First-principles data

Q: What does r²SCAN, static, by perturbation theory give for KSrBP2O8 (Cc)?
A: The static SHG coefficient d for parallel polarizations in the optimal direction is 0.739 pm/V and the powder d$_{eff}$ in the static limit is 0.44 pm/V.